Simulation summary

According to r²SCAN on HSE06 geometries, a Si–vacancy defect pair (Si_{As}–V_{As}) in gallium monoarsenide (charge +1, spin 1/2, about Cs symmetry, nucleus: As with 4 Ga at 2.45 to 2.48 Å, 2.46 Å from the atom with the most spin, mean of 2 alike) (remark: this charge is never the stable one; the isotropic part lacks core polarization; in a test radical the isotropic part was over 25% off the all-electron value) has an isotropic part of the ⁷⁵As hyperfine interaction of 33.7 MHz and a ⁷⁵As dipolar hyperfine coupling A_dip (A∥ = A_iso + 2A_dip) of 13.6 MHz.
At the DFT (r2SCAN) level, an H atom (of a hydroxyl; nearest O at 0.973 and 2.00 Å; its O has In at 2.26 Å (which has 6 O), In at 2.32 Å (6 O)) at interstitial H (charge +1; as a hydroxyl; nearest metals In at 2.5 Å, Ga at 2.6 Å, In at 2.6 Å, Ga at 2.8 Å and In at 2.8 Å) in amorphous In-Ga oxide (In:Ga = 2:1) (remark: such values missed their lab check, which had only other elements; a learned potential made the glass) shows a ²H quadrupole coupling constant C_Q of 0.269 MHz and an asymmetry parameter η of the electric field gradient tensor of 0.04.
At the DFT-PBEsol level, the Σ5 (210)[001] symmetric tilt grain boundary in L12 Al3Sc (pulled along its normal at 0 K with the lateral lattice held, 56-site bicrystal 4.1 Å across at its narrowest with boundaries 13 Å apart, 450 eV cutoff, strain counted from the clean bicrystal's length, tension positive) (remark: not fully relaxed) shows a σn at ε = 18.75% of 9.0 GPa, a σn at ε = 19.5% of 6.8 GPa and a σn at ε = 21% of 8.8 GPa.
According to PBEsol ΔSCF on r²SCAN geometries, an O atom (bonded to 2 Zr at 1.96 to 2.11 Å with an angle of 120°; 1.4 Å from the defect's centre; 4.3 Å into the amorphous ZrO2 from the electrode's outer plane) at an O vacancy (4.1 Å into the amorphous ZrO2 from the electrode's outer plane) in a stack of amorphous ZrO2 sandwiched between TiN(001) electrodes with 5.2 additional O atoms/nm² (remark: atoms' shifts narrowly missed their lab check; one small model of the interface; includes a wider rearrangement of the stack; atoms move off their sites; a lower structure may be missing) has an O 1s chemical shift relative to the same atom in the absence of the defect of 0.34 eV, an initial-state O 1s binding energy shift relative to the same atom in the defect-free structure of 0.45 eV and a final-state relaxation contribution to the O 1s BE shift vs. the same atom with no defect of -0.11 eV.
According to LAK with a full core hole on r²SCAN geometries, an O atom (neighbours Ga at 1.89 Å (which has 4 O), Ga at 1.91 Å (5 O), Ga at 1.98 Å (5 O), Zn at 2.12 Å (4 O); 3.74 Å from the defect) at an O vacancy (charge +2; the missing O was bonded to 2 Ga and 1 Zn; nearest metals Zn at 2.2 Å, Ga at 2.9 Å, Ga at 3.4 Å, Ga at 3.4 Å and Zn at 3.4 Å) in amorphous GaZnO_x (Ga/Zn = 2/1) (remark: such values missed their lab check; a learned potential made the glass; includes a lasting rearrangement of the glass) has an E_onset(with defect) − E_onset(without defect) for the same atom's O K-edge absorption of -0.54 eV and an O K-edge NEXAFS centroid shift referenced to the same atom without the defect of 0.62 eV.
At the DFT-PBEsol level, a 2-atom Nb cluster on bare WC(0001), ending in W (lowest form found, unreacted with the surface) (remark: the same calculation in r2SCAN+rVV10 missed its lab check; the program warned about an electronic state) shows a per-atom atomisation energy of the adsorbed cluster into gas-phase atoms, leaving the clean slab of 6.82 eV.
At the DFT (r2SCAN) level, diffusion of the pair of substitutional As and a vacancy on Si sites along the Σ9 (221)[1-10] symmetric tilt grain boundary in diamond-cubic Si (charge 0) (remark: not checked against measurements) shows an Em along [11-4] of 1.59 eV.
According to DFT-PBEsol, a random distribution of yttrium vacancies in Al3Y (space group P63/mmc) (6.2 defects per 100 lattice sites, i.e. 25% of the Y sublattice) (remark: a cell changed shape, which a film might not allow) has a Fermi-level DOS per atom of 0.36 states/(eV atom).
According to DD-r²SCAN, a F–Y defect pair (F_{O}–Y_{La}) in A-type lanthanum sesquioxide (charge-state-specific ground-state geometry) (remark: not checked against measurements) has an algebraically smallest eigenvalue of Pij, the elastic dipole tensor, in the -1 charge state with EF at the valence-band edge (positive if the crystal expands) of 2.5 eV, an elastic dipole P_mid (intermediate eigenvalue, positive for outward expansion of the crystal), charge -1, EF = VBM of 5.8 eV and a largest principal elastic dipole component, q = -1, Fermi level referenced to and set at the VBM (positive sign for lattice dilation) of 7.6 eV.
According to DFT (r2SCAN), vacancy-mediated migration of La in niobium trialuminide (space group I4/mmm) (substitutional on the Al site, paired with V_Al) (remark: not checked against measurements) has a solute–vacancy binding enthalpy at 0 K (positive when the pair is bound) of 1.43 eV.
At the hybrid DFT (HSE06) level, a Ca–Ca defect pair (Ca_{Al}–Ca_{Al}) in aluminium nitride (charge-state-specific ground-state geometry) (remark: not checked against measurements) shows an algebraically smallest eigenvalue of Pij, the elastic dipole tensor, in the -1 charge state with EF at the valence-band edge (positive if the crystal expands) of 18.8 eV, an elastic dipole P_mid (intermediate eigenvalue, positive for outward expansion of the crystal), charge -1, EF = VBM of 40.5 eV and a largest principal elastic dipole component, q = -1, Fermi level referenced to and set at the VBM (positive sign for lattice dilation) of 41.7 eV.
At the rev-vdW-DF2 level, the band of the symmetric Mo-O stretch of O bonded to C and two Mo (mixed with the skeletal bend at O bonded to C and two Mo; one mode per cell) at the reacting site after the step OMe* → H2C=O* + H* (earlier: OMe is adsorbed alone) on clean Mo(110) surface (1.1 nm² surface cell) (remark: not checked against measurements; the product may have lower forms) shows an integrated IR absorption intensity per cell, polarised along the surface normal of 4.0 km/mol.
According to harmonic transition-state theory on r²SCAN+rVV10//rev-vdW-DF2, the reaction SiN(C(CH3)(NCH3))(CH3)* → Me-amd* + Si* on Co/Si-terminated CoSi2(110) (Me-amd: N,N'-dimethylacetamidinate) (remark: the same calculation in rev-vdW-DF2 missed its lab check on barriers) has a decadic logarithm of the forward rate coefficient in s⁻¹ at 200 °C of 3.4, a decadic logarithm of the forward rate coefficient in s⁻¹ at 300 °C of 4.9, a decadic logarithm of the forward rate coefficient in s⁻¹ at 400 °C of 5.9 and a log10 of the site-normalized backward rate constant in s⁻¹ at unit coverages, 300 °C of 7.0.
According to r²SCAN+rVV10, one CO molecule in amorphous SiC:H with a hydrogen content of 42 at.% (simulation cell Si40C44H60) (at one cell's bottleneck, in a ring of 9 Si and 9 C atoms, centred 1.61 Å from the nearest atom of the undisturbed glass, closest contact C to H 1.85 Å) (remark: not checked against measurements; the glass is a bond-switching model; for the intact gas, which may also react with the glass) has a gas permeation barrier, taken as the maximum insertion energy along the easiest path through the glass with respect to the free gas of 1.73 eV, a diffusion activation energy ED (maximum along the most favourable pathway through the glass, measured from the most stable site) of 2.09 eV and a permeation-barrier zero-point correction ΔE_ZPE of 0.05 eV.
According to HSE06 on r²SCAN geometries, an O atom (bonded to 1 In and 3 Zn; 3.60 Å from the defect) at an O vacancy with one H 4.0 Å away (charge -1; as H on metal; the missing O was bonded to 2 In and 2 Zn; the metals nearest to the vacant site are Ga at 1.6 Å, In at 1.6 Å, Zn at 2.1 Å, Ga at 3.2 Å and Zn at 3.4 Å) in a-InGaZnO (In:Ga:Zn = 3:1:1) (remark: such values missed their lab check; a learned potential made the glass; it may ionize in a larger cell; metals trap two of the electrons, and in HSE06 such forms are almost never as stable as charge +1; the sign means little, as η is near 1) has a ¹⁷O quadrupolar coupling constant C_Q of -0.92 MHz.
At the LAK on r²SCAN geometries level, an O atom (bonded to 3 In and 1 Zn; 3.05 Å from the defect) at interstitial H (charge -1; as a hydroxyl; nearest metals Zn at 2.4 Å, Zn at 2.5 Å, In at 2.7 Å, In at 3.0 Å and Zn at 3.1 Å) in a-InGaZnO (In:Ga:Zn = 5:1:3) (remark: such values missed their lab check; a learned potential made the glass; it may ionize in a larger cell; metals trap two of the electrons, and in HSE06 such forms are almost never as stable as charge +1; the sign means little, as η is near 1) shows a ¹⁷O quadrupolar coupling constant C_Q of 2.00 MHz.